First-principles data

We ran PBE+D3(BJ) on a 2D sheet of WSSe (two layers, parallel, Se over a hollow) and found that its binding energy of the two layers is 0.553 J/m².
When PdBrCl (space group P3m1, trigonal) (3 + 3 superlattice) is calculated with vdW-DF-cx (remark: doubtful), the density of states within about 0.4 eV of the Fermi level is 1.372 states/eV per atom.
We ran DFT-LDA on a 2D sheet of molybdenum disulphide (two layers, parallel, S over S) and found that its ionization energy is 5.77 eV.
We ran DFT (PBE) on a 2D sheet of HfSTe (two layers, parallel, Te over Hf) and found that its calculated band gap is 0.00 eV.
When MnCoPt3Ni3 (space group Pmmm, orthorhombic) (2 + 2 superlattice) is calculated with DFT (PBEsol), the mean distance from Co to its 12 nearest neighbours is 2.596 Å.
When a 2D sheet of PbSb2Te4 (two layers, parallel, Te over Sb) is calculated with HSEsol, the calculated smallest direct gap is 0.738 eV.
When LiBiTe2 (space group I41/amd, tetragonal) is calculated with PET-OMat-S (machine-learned potential), the elastic constant C11 is 83.71 GPa, the elastic constant C12 is 12.43 GPa, the elastic constant C13 is 10.64 GPa, the elastic constant C33 is 52.84 GPa, the elastic constant C44 is -6.20 GPa and the highest zone-centre vibration of the computed cell is 159.2 cm⁻¹.
When Cd2ZnSeSTe (space group Pmm2) (1 + 1 superlattice) is calculated with Stillinger-Weber (force field), the bulk modulus is 59 GPa.